First-principles data

## interstitial F atom beneath the Mo(111) surface, the most weakly bound atom of an adsorbed layer of 5.8 F atoms/nm² (3 per cell), with the others left on the surface, most stable site 2.15 to 4.3 Å deep
rev-vdW-DF2 results
signed vertical distance of F above the clean slab's top atoms: -3.66 angstrom
distance between F and the closest Mo atom: 2.04 angstrom
distance between F and its nearest F neighbour in the adsorbed layer: 5.86 angstrom
net Bader charge of F: -0.81 e

## Ir(C2H4)2Cp adsorbed on Ir(211) precovered with 7.7 O per nm², 1.82 nm² cell
r2SCAN+rVV10//rev-vdW-DF2 results
remark: the same calculation in rev-vdW-DF2 missed its lab check on clean surfaces
formation energy (against Ir(C2H4)2Cp(g)): -2.32 eV

## saddle-point geometry for B migrating into the stepped Rh(211) surface, 1.4 B atoms/nm², between its most stable site on the surface and that up to 2.15 Å deep
rev-vdW-DF2 results
maximum relaxation distance of any host atom: 1.14 angstrom
energy cost of distorting the host lattice: 1.78 eV

## amorphous Ga-Zn oxide (Ga:Zn = 1:2), O atom (neighbours Ga at 1.78 Å (which has 3 O), Zn at 1.94 Å (4 O), Zn at 2.05 Å (4 O); 2.56 Å from the defect) at an O vacancy (charge +2; the missing O was bonded to 1 Ga and 2 Zn; nearest metals Zn at 2.1 Å, Zn at 2.1 Å, Ga at 2.5 Å, Zn at 2.9 Å and Zn at 3.3 Å), 1 eV broadening, energy scale calibrated to ZnO's measured peak
r2SCAN with a full core hole results
remark: not checked against measurements; a learned potential made the glass; includes a lasting rearrangement of the glass
oxygen K-edge photoabsorption cross section at peak 1 of 4: 1.10 Mb
oxygen K-edge photoabsorption cross section at peak 2 of 4: 0.85 Mb
σ$_{abs}$ at the 3rd of 4 O K-edge peaks: 0.65 Mb
O K-edge XAS intensity at the top of peak 4 of 4 (as a cross section): 0.42 Mb

## substitutional N on the O site in amorphous Ga-Zn-O (Ga:Zn = 2:1)
HSE06 (relaxed in HSE06) results
remark: a learned potential made the glass; not checked against measurements, and a related check on crystals missed
std. dev. of the charge-state transition level ε(+1/-1) over sites: 0.22 eV
std. dev. of the charge-state transition level ε(+1/0) over sites: 0.29 eV
std. dev. of the charge-state transition level ε(0/-1) over sites: 0.38 eV
standard deviation across defect sites of the +1/-1 thermodynamic transition level measured from the valence band edge: 0.31 eV
standard deviation across defect sites of the +1/0 thermodynamic transition level measured from the valence band edge: 0.30 eV
standard deviation across defect sites of the 0/-1 thermodynamic transition level measured from the valence band edge: 0.48 eV

## gaseous Al(EtCp)Me2, name: (ethylcyclopentadienyl)dimethylaluminium
binary-encounter-Bethe (BEB) theory on Hartree-Fock orbitals with an ωB97M-V threshold results
remark: this method missed its lab check
maximum total ionisation cross section by electron impact: 24.7 Å²

## fluorine-passivated α-Al$_{2}$O$_{3}$(0001) with 10.2 fluorine atoms per nm², reaction Al(acnac)* + 2 F* → Al vacancy + AlF2(acnac)(g) (acnac = 4-iminopent-2-en-2-olate) at a top Al atom (originally bonded to 3 F and 3 O), in a rebuilt form of the surface, 1.37 nm² cell
r2SCAN+rVV10 results
remark: not checked against measurements; the surface has many rebuilt forms, and lower ones may exist
etch product desorption energy: 5.59 eV

## vitreous Ta$_{3}$N$_{5}$, reaction Ta-N + H2 → Ta-H + H-N of one molecule with one Ta-N bond, at one 2.2 Å bond picked for a low transition state and for a low product, with the attacked Ta bonded to 6 N, and the leaving N to 3 Ta at angles of 94° and 172° to the bond, in the product
r2SCAN+rVV10 results
remark: a learned potential made the glass; other bonds change too; the attacked bond doesn't fully break
Ta–N distance for the scissile bond (attacked to departing atom): 2.29 angstrom
distance between the attacked Ta and the attacking H of the molecule: 1.86 angstrom
internuclear distance r between the attacking and transferred H atoms of the molecule: 3.51 angstrom
internuclear distance r from the migrating H to the leaving-group N: 1.04 angstrom

## o-Hf$_{0.5}$Zr$_{0.5}$O$_{2}$ layer with a TiN(111) electrode on each side, N atom (bonded to 3 Ti at 2.13 to 2.16 Å and 2 Zr at 2.17 to 2.28 Å; 2.9 Å from the defect's centre; 1.3 Å outside the electrode's outer plane that the polarization points towards) at F on O's site (1.1 Å outside the electrode's outer plane that the polarization points towards) in a stack
PBEsol ΔSCF on r2SCAN geometries results
remark: atoms' shifts narrowly missed their lab check; one small model of the interface; includes a wider rearrangement of the stack; atoms move off their sites; the stack's own moments are left out
N 1s binding energy shift with respect to the same atom without the defect: -0.56 eV
initial-state part of the defect-induced N 1s BE shift (same atom, with vs. without the defect): -0.48 eV
N 1s ΔBE, final-state part (with defect minus without, same atom): -0.08 eV

## adsorbate-free In$_{0.5}$Ga$_{0.5}$As(110), etch step *Ga + *AsH2 + HBr(g) → *Ga-Br + AsH3(g) (HBr turning AsH2 into AsH3, with its Br going to Ga; once the site has reacted with 2 HBr), 1.46 nm² cell
rev-vdW-DF2//r2SCAN+rVV10 results
remark: not checked against measurements; a better way to the gas may need less; includes a rearrangement after desorption; the alloy is an ordered stand-in
E$_{des}$ of the gaseous product: -0.05 eV

## gaseous Ni(MeCp), name: (methylcyclopentadienyl)nickel
binary-encounter-Bethe (BEB) theory on G0W0 levels//ωB97X-D3(BJ) results
remark: not checked against measurements
Maxwell-averaged electron ionisation rate coefficient ⟨σv⟩ at T$_{e}$ = 2 eV: 1.2e-15 m³/s
Maxwell-averaged electron ionisation rate coefficient ⟨σv⟩ at T$_{e}$ = 3 eV: 6.5e-15 m³/s
Maxwell-averaged electron ionisation rate coefficient ⟨σv⟩ at T$_{e}$ = 5 eV: 3.3e-14 m³/s
Maxwell-averaged electron ionisation rate coefficient ⟨σv⟩ at T$_{e}$ = 10 eV: 1.5e-13 m³/s

## amorphous Si$_{2}$N$_{2}$O with NH$_{2}$, OH and NH surface densities of 1.7, 3.4 and 3.4 nm⁻², respectively, etch step (*NH)2(*O)Si(OH) + HF(g) + H2O(g) → (*NH)2(*O)SiF + H2O(g) + H2O(g) (HF replacing OH, with H2O as the proton's relay), at the Si that starts bonded to O at 1.62, O at 1.66, N at 1.70 and N at 1.73 Å, whose 1.62 Å bond breaks, 1.18 nm² cell
r2SCAN+rVV10 results
remark: its edge-sharing tetrahedra may be unusually reactive; one patch of a glass that a learned potential made; one site of one small amorphous model; the surface is metastable, as it has a lower form
vacuum-aligned highest occupied level of the product slab, free of gaseous products: -5.53 eV
vacuum-referenced energy of the slab's lowest unoccupied state after reaction and desorption of any volatile product: -1.10 eV
outward dipole difference per cell, μ$_{final}$ − μ$_{initial}$, between the surfaces after and before the step, with any gaseous product desorbed: 0.03 e Å

## In-Zn-O in the amorphous phase (In:Zn at. ratio 1:2), O atom (bonded to 1 In and 3 Zn; 3.90 Å from the defect) at interstitial H (charge +1; as a hydroxyl; nearest metals In at 2.5 Å, In at 2.5 Å, In at 2.6 Å, In at 2.7 Å and In at 3.5 Å)
LAK on r2SCAN geometries results
remark: such values missed their lab check; a learned potential made the glass; includes a lasting rearrangement of the glass
electric quadrupole coupling constant C_Q of the O-17 nucleus: 2.22 MHz

## pristine Pt(111), ordered monolayer of the amine C18H39N (R-NH2 → RNH2*, R = octadecyl)
r2SCAN+rVV10 on rev-vdW-DF2 geometries results
remark: this kind of calculation missed its lab check
energetically most favorable coverage on a per-molecule basis (out of 3.75, 4.28 and 5): 3.75 molecules/nm²

## β-Ga$_{2}$O$_{3}$, ($\mathrm{Ca_{Ga}}$ + $\mathrm{Zr_{Ga}}$) complex, charge +1, spin 1/2, on the Ga site with 6 O at a mean 2.00 Å and the Ga site with 6 O at a mean 2.00 Å, about C1 symmetry, nucleus: Ca with 6 O at 2.15 to 2.31 Å, part of the defect, 2.29 Å from the atom with the most spin
DD-PBE0 on HSE06 geometries results
remark: the isotropic part lacks core polarization
⁴³Ca Fermi-contact hyperfine constant: 2.33 MHz
anisotropic ⁴³Ca hyperfine constant b (A∥ = a + 2b): -0.43 MHz

## cubic CdTe, $\mathrm{Ti_{i}}$
r2SCAN+rVV10 with HSE06 band edges results
remark: a lower state may be missing
zero-phonon transition energy for hole capture by the q = +1 defect: 1.00 eV
reorganization energy for hole capture by the q = +1 defect: 0.20 eV
average phonon energy for hole capture in charge state +1: 15 meV
lower bound to the Huang-Rhys S factor for hole capture at a centre in charge state +1: 13.1
crossing-point barrier for nonradiative multiphonon hole capture by the center in charge state +1: 0.78 eV
emission FWHM at 300 K for hole capture in charge state +1: 0.24 eV

## amorphous 1:3:2 indium-gallium-zinc oxide, O atom (bonded to 2 Ga and 2 Zn; 2.63 Å from the defect) at interstitial H (charge -1; as H on metal; nearest metals Ga at 1.6 Å, Zn at 2.3 Å, Zn at 2.4 Å, Ga at 2.7 Å and Zn at 3.1 Å)
LAK on r2SCAN geometries results
remark: such values missed their lab check; a learned potential made the glass; usually not the lowest form at this charge
electric quadrupole coupling constant C_Q of the O-17 nucleus: 3.06 MHz

## calcium and germanium co-doped AlN, rocksalt phase, at 16.7% and 16.7% of the cation sites, respectively, stress-free, one quasi-random Al32Ca8Ge8N48 cell
r2SCAN+rVV10 results
average effective coordination number of Al: 5.3
mean interatomic distance from Al to its bonded neighbors: 2.040 angstrom
average effective coordination number of Ge: 4.6
mean interatomic distance from Ge to its bonded neighbors: 1.959 angstrom
average effective coordination number of Ca: 5.8
mean interatomic distance from Ca to its bonded neighbors: 2.287 angstrom

## HfF$_{4}$(100) surface, ligand transfer F* + Al(CH3)3 → CH3* + AlF(CH3)2, which hands CH3 to a top Hf atom (originally bonded to 6 F; already with 1 CH3 in place of as many F), 1.52 nm² cell
rev-vdW-DF2//r2SCAN+rVV10 results
remark: r2SCAN+rVV10 missed its lab check on barriers; a higher saddle may lie on the way; a lower path may exist; the saddle may be that of another motion
E$_{a}$ from the adsorbed state: 0.46 eV
E$_{TS}$ − E$_{separated}$ reactants: -0.42 eV
reverse barrier from the adsorbed products: 0.64 eV

## Ni$_{2}$Al$_{3}$ [P$\bar{3}$m1, No. 164], $\mathrm{Fe_{Ni}}$, rich limits set by the pure elements or spontaneous vacancies, ignoring other compounds
DFT (r2SCAN) results
remark: not checked against measurements
heat of solution of bulk iron at the Ni-rich limit: 1.60 eV
heat of solution of bulk iron at the Al-rich limit: 0.00 eV

## ($\bar{1}$11) surface of monoclinic ZrO$_{2}$, hydroxylated with 4.5 bridging OH per nm², reaction O-H* + AlEt3 → O-AlEt2* + C2H6 (first ligand exchange), 1.33 nm² cell
rev-vdW-DF2//r2SCAN+rVV10 results
remark: r2SCAN+rVV10 missed its lab check on barriers
activation energy E$_{a}$ measured from the adsorbed state: 0.57 eV
barrier height measured from the separated reactants: -1.32 eV
reverse barrier from the adsorbed products: 1.98 eV

## transition state of the gas-phase protolysis TiCpCl3 + HCl → TiCl4 + CpH, singlet path
ωB97X-D3(BJ) results
distance between the Ti and C atoms of the bond being broken: 2.42 angstrom
Mayer bond order for the Ti-C bond being cleaved: 0.99
distance between the H and Cl atoms of the bond being broken: 1.50 angstrom
Mayer bond order for the H-Cl bond being cleaved: 0.53
Ti···Cl separation in the nascent bond: 2.49 angstrom
forming-bond Ti-Cl Mayer BO: 0.62

## the aqueous cleavage of the Si-N bond of Si(NH2)2-NH in the ring Si(NH2)2NH(SiH2NH)3 (a cluster model of silicon nitride) by water (helped by H3PO4), 3 further explicit waters, etchant at 1 mol/L, associative path
ωB97M-V/C-PCM//B3LYP-D4 results
remark: this method missed its lab check
Int3 adduct free energy vs. free reactants (25 °C): -1.7 kJ mol⁻¹
G$_{rel}$ of the 4th intermediate (adduct, 25 °C, separated reactants as reference): -22.3 kJ mol⁻¹
Gibbs free energy of the fifth transition state (Si–O bond cleavage) relative to the separated reactants at 25 °C: 15.3 kJ mol⁻¹
ΔG for forming the fifth intermediate, an adduct, from the separate reactants at 25 °C: -40.2 kJ mol⁻¹
ΔG$_{TS6}$ relative to the separated reactants, H-transfer step, 25 °C: -4.9 kJ mol⁻¹
Gibbs energy at 25 °C of the sixth reaction intermediate (adduct) minus that of the separated reactants: -12.6 kJ mol⁻¹

## ZrSi$_{2}$ [Cmcm, No. 63], migration of the Si vacancy, self-diffusion, axes c < a < b
DFT (r2SCAN) results
ΔV$_{rel}$ (ground state): -5.0 Å³
relaxation volume ΔV$_{rel}$ at the transition state: -1.6 Å³

## Al2O3 on GaN(0001), O atom (bonded to 3 Al at 1.78 to 1.85 Å; 3.5 Å from the defect's centre; 1.4 Å into the amorphous Al2O3 from the interface at the N face (000-1) of GaN) at an N dangling bond (backed by three Ga) with O in place of the N (charge 0; 1.2 Å into the GaN from the interface at the N face (000-1) of GaN) in a stack
HSE06 ΔSCF results
remark: atoms' shifts narrowly missed their lab check; one small model of the interface; the glass has partly ordered
O 1s binding energy shift with respect to the same atom without the defect: -0.05 eV

## wurtzite AlN, ($\mathrm{Sc_{Al}}$ + $\mathrm{Ti_{Al}}$) complex, in its lowest form at each charge
hybrid DFT (HSE06) results
remark: not checked against measurements
P$_{min}$ (q = 0), lowest principal value of the elastic dipole tensor P$_{ij}$ (P > 0 for expansion): 8.2 eV
P$_{2}$ (q = 0), elastic dipole tensor eigenvalue with P$_{1}$ ≤ P$_{2}$ ≤ P$_{3}$ (positive for expansion): 18.3 eV
largest eigenvalue of the defect force-dipole tensor at charge 0 (positive when the defect expands the lattice): 20.2 eV

## (001) surface of monoclinic HfO$_{2}$, hydroxylated with 7.6 bridging OH per nm², reaction O-AlEt2* + H2O → O-AlEt(OH)* + C2H6 (co-reactant's ligand exchange; following O-H* + AlEt3 → O-AlEt2* + C2H6; the grafted Al is bonded to two O of the surface), 1.06 nm² cell
RPBE//r2SCAN+rVV10 results
remark: not checked against measurements
energy of adsorption of the unreacted species (exothermic taken as negative): -0.32 eV
ΔE from infinitely separated reactants to infinitely separated products: -2.34 eV
reaction energy ΔE$_{r}$ before product desorption, referenced to the separated reactants: -2.07 eV
ΔE$_{des}$ (gaseous product): -0.28 eV

## one Ag interstitial in FSG (SiOF) with 7% F, charge -1, mean over cells' lowest sites
DFT (r2SCAN) results
remark: the glass is a bond-switching model
net Bader charge of Ag: -0.09 e
total spin magnetic moment: 0.0 μB

## the aqueous cleavage of the Si-O bond of SiF3-OSiH3 (a cluster model of SiO2) by F⁻, no further explicit waters, etchant at 1 mol/L, associative path
DLPNO-CCSD(T)/CBS//B3LYP-D4 plus ωB97M-V/SMD solvation results
remark: this method missed its lab check; the vibrations don't confirm a saddle; with so few waters the separated reactants lie too high, so the etchant seems too reactive
relative Gibbs energy of TS1 (Si-F formation, 25 °C, separated reactants taken as zero): 19.4 kJ mol⁻¹

## WS$_{2}$, sulfur recoil atom, 2H polytype, bonded to 3 W, 150-atom cell at 0 K, at r2SCAN+rVV10's lattice, kicked along [0.8 -1 0.2 -0.14], 60° from pointing at a bonded neighbour, on a line that passes 1.4 Å from the S atom 2.8 Å ahead, one trajectory after a recoil of 14.3 eV
r2SCAN molecular dynamics results
ΔE$_{pot}$ at 442.38 fs (relative to the pristine crystal): 10.24 eV
ΔE$_{pot}$ at 664.1 fs (relative to the pristine crystal): 9.38 eV

## 4H-SiC [P63mc], interstitial C next to interstitial O, net spin 0 μB at charge +2 and 1 μB at charge +1
hybrid DFT (HSE06) results
remark: such energies were too low in their lab check
vertical emission energy for radiative electron capture at charge state +2: 1.57 eV
vertical optical transition energy for electron ionization at q = +1: 2.43 eV
E$_{em}$^vert (h⁺ capture, initial q = +1): 0.71 eV
vertical absorption energy for exciting a valence band electron to the defect at charge +2: 1.57 eV

## Cu in place of one Ti atom 4.2 Å below the TiN(100) surface
rev-vdW-DF2 results
signed vertical distance of Cu above the clean slab's top atoms: -4.39 angstrom
Cu offset from the lattice site: 0.15 angstrom
distance between Cu and the closest N atom: 2.07 angstrom
distance between Cu and the closest Ti atom: 2.89 angstrom
net Bader charge of Cu: 0.72 e
maximum relaxation distance of any host atom: 0.12 angstrom